Task: estimate the r²SCAN result for tetragonal Ni$_2$Rh$_4$IrPt (space group P4/mmm).
Answer: mean Bader charge (Ni) 0.32 e, mean Bader charge (Rh) -0.01 e, mean Bader charge (Ir) -0.20 e and mean Bader charge (Pt) -0.42 e

Q: What does r²SCAN give for NaCeOsH6 (space group F-43m)?
A: The mean Bader charge (Na) is 0.84 e, the mean Bader charge (Ce) is 1.86 e, the mean Bader charge (Os) is 0.04 e and the mean Bader charge (H) is -0.46 e.

Task: estimate the r²SCAN result for trigonal Li$_2$ZrAs$_2$ (space group P$\bar{3}$m1).
Answer: mean Bader charge (Li) 0.86 e, mean Bader charge (Zr) 1.85 e and mean Bader charge (As) -1.78 e

Q: What does r²SCAN give for La4Mg3Ga (space group P4/mmm)?
A: The mean Bader charge (La) is 0.80 e, the mean Bader charge (Mg) is -0.57 e and the mean Bader charge (Ga) is -1.50 e.

Task: estimate the r²SCAN+rVV10 result for monoclinic TiOCl$_3$ (space group P2$_1$).
Answer: mean Bader charge (Ti) 2.20 e, mean Bader charge (O) -1.18 e and mean Bader charge (Cl) -0.34 e

Q: What does r²SCAN give for V3Zn2C (space group P4132)?
A: The mean Bader charge (V) is 0.99 e, the mean Bader charge (Zn) is -0.54 e and the mean Bader charge (C) is -1.89 e.

Q: What does r²SCAN give for tetragonal BaPd$_2$InGe (space group P4/nmm)?
A: The mean Bader charge (Ba) is 1.28 e, the mean Bader charge (Pd) is -0.72 e, the mean Bader charge (In) is 0.21 e and the mean Bader charge (Ge) is -0.04 e.

Task: estimate the r²SCAN result for orthorhombic Tl$_2$Pd$_3$(P$_2$O$_7$)$_2$ (space group Imma).
Answer: mean Bader charge (Tl) 0.87 e, mean Bader charge (Pd) 0.99 e, mean Bader charge (P) 3.86 e and mean Bader charge (O) -1.44 e

Q: What does r²SCAN give for rhombohedral Sc$_8$GeTe$_4$Se$_3$ (space group R$\bar{3}$m)?
A: The mean Bader charge (Sc) is 1.56 e, the mean Bader charge (Ge) is -2.13 e, the mean Bader charge (Te) is -1.36 e and the mean Bader charge (Se) is -1.63 e.

Q: What does r²SCAN give for rhombohedral LaGa$_3$(BO$_3$)$_4$ (space group R32)?
A: The mean Bader charge (La) is 2.25 e, the mean Bader charge (Ga) is 2.09 e, the mean Bader charge (B) is 2.42 e and the mean Bader charge (O) is -1.52 e.

Task: estimate the r²SCAN result for orthorhombic Sc$_4$PtAu$_3$ (space group Pmmm).
Answer: mean Bader charge (Sc) 1.67 e, mean Bader charge (Pt) -1.87 e and mean Bader charge (Au) -1.60 e

Task: estimate the r²SCAN result for Sr7La (space group Fm-3m).
Answer: mean Bader charge (Sr) 0.34 e and mean Bader charge (La) -2.39 e

Task: estimate the r²SCAN result for tetragonal Nb$_8$Pd (space group I4/mmm).
Answer: mean Bader charge (Nb) 0.16 e and mean Bader charge (Pd) -1.30 e

Task: estimate the r²SCAN result for hexagonal V$_2$FePt$_6$ (space group P$\bar{6}$2m).
Answer: mean Bader charge (V) 1.28 e, mean Bader charge (Fe) 0.88 e and mean Bader charge (Pt) -0.57 e

Task: estimate the r²SCAN result for cubic TiCo$_4$Ga (space group F$\bar{4}$3m).
Answer: mean Bader charge (Ti) 1.41 e, mean Bader charge (Co) -0.37 e and mean Bader charge (Ga) 0.05 e

Task: estimate the r²SCAN result for Gd2Co12P7 (space group P-6).
Answer: mean Bader charge (Gd) 1.55 e, mean Bader charge (Co) 0.14 e and mean Bader charge (P) -0.69 e

Q: What does r²SCAN+rVV10 give for triclinic C$_{10}$H$_{12}$Br$_2$CuN$_4$O$_2$ (space group P$\bar{1}$)?
A: The mean Bader charge (Cu) is 0.96 e, the mean Bader charge (C) is 0.66 e, the mean Bader charge (O) is -1.15 e, the mean Bader charge (N) is -1.30 e, the mean Bader charge (H) is 0.09 e and the mean Bader charge (Br) is -0.57 e.

Task: estimate the r²SCAN result for cubic ScZrRu$_2$ (space group Fm$\bar{3}$m).
Answer: mean Bader charge (Sc) 1.52 e, mean Bader charge (Zr) 1.50 e and mean Bader charge (Ru) -1.51 e

Task: estimate the r²SCAN+rVV10 result for C8H18BrNO2SZn (space group P-1).
Answer: mean Bader charge (Br) -0.66 e

Q: What does r²SCAN+rVV10 give for monoclinic Sr(NH$_3$)$_2$I$_2$ (space group C2/m)?
A: The mean Bader charge (Sr) is 1.59 e, the mean Bader charge (N) is -1.22 e, the mean Bader charge (H) is 0.40 e and the mean Bader charge (I) is -0.76 e.

Task: estimate the r²SCAN+rVV10 result for monoclinic Tl$_2$Te (space group C2/c).
Answer: mean Bader charge (Tl) 0.36 e and mean Bader charge (Te) -0.72 e

Task: estimate the r²SCAN+rVV10 result for rhombohedral Ge$_4$Sb$_2$Te$_7$ (space group R$\bar{3}$m).
Answer: mean Bader charge (Ge) 0.43 e, mean Bader charge (Sb) 0.59 e and mean Bader charge (Te) -0.41 e

Q: What does r²SCAN give for SmCoC2 (space group Cc)?
A: The mean Bader charge (Sm) is 1.74 e, the mean Bader charge (Co) is 0.15 e and the mean Bader charge (C) is -0.95 e.

Q: What does r²SCAN give for Y3Pd4Ge4 (space group Immm)?
A: The mean Bader charge (Y) is 1.72 e, the mean Bader charge (Pd) is -0.70 e and the mean Bader charge (Ge) is -0.59 e.

Q: What does r²SCAN give for LaTcRhSi2 (space group I-4m2)?
A: The mean Bader charge (La) is 1.58 e, the mean Bader charge (Tc) is -0.65 e, the mean Bader charge (Rh) is -1.08 e and the mean Bader charge (Si) is 0.07 e.

Task: estimate the r²SCAN+rVV10 result for orthorhombic BaIn$_2$Se$_4$ (space group Fddd).
Answer: mean Bader charge (Ba) 1.50 e, mean Bader charge (In) 1.14 e and mean Bader charge (Se) -0.95 e

Task: estimate the r²SCAN result for tetragonal ScHf$_2$In$_3$ (space group P4/mmm).
Answer: mean Bader charge (Sc) 1.21 e, mean Bader charge (Hf) 0.80 e and mean Bader charge (In) -0.93 e

Q: What does r²SCAN give for monoclinic Mg$_4$CuIn (space group C2/c)?
A: The mean Bader charge (Mg) is 1.37 e, the mean Bader charge (Cu) is -2.68 e and the mean Bader charge (In) is -2.80 e.

Task: estimate the r²SCAN result for orthorhombic LaY$_2$In (space group Immm).
Answer: mean Bader charge (La) 0.76 e and mean Bader charge (In) -1.90 e

Task: estimate the r²SCAN result for tetragonal TaAuZn$_2$ (space group P4mm).
Answer: mean Bader charge (Ta) 0.84 e, mean Bader charge (Au) -0.82 e and mean Bader charge (Zn) -0.01 e

Task: estimate the r²SCAN result for triclinic Mn$_{22}$GeC$_6$ (space group P$\bar{1}$).
Answer: mean Bader charge (Mn) 0.43 e, mean Bader charge (Ge) -0.69 e and mean Bader charge (C) -1.48 e

Q: What does r²SCAN+U give for tetragonal Mg$_{30}$ZnNiO$_{32}$ (space group P4/mmm)?
A: The mean Bader charge (Mg) is 1.74 e, the mean Bader charge (Zn) is 1.30 e, the mean Bader charge (Ni) is 1.25 e and the mean Bader charge (O) is -1.71 e.